Simulation summary

- CoPtO2 delafossite, crystal structure from r2SCAN: DFT (PBEsol) ballistic conductance per unit area across the (0001) plane 0.0129 ×10¹⁵ S/m², ballistic conductance per unit area across the (10-10) plane 0.443 ×10¹⁵ S/m², ballistic conductance per unit area across the (11-20) plane 0.476 ×10¹⁵ S/m², ballistic conductance per unit area across the (10-11) plane 0.439 ×10¹⁵ S/m²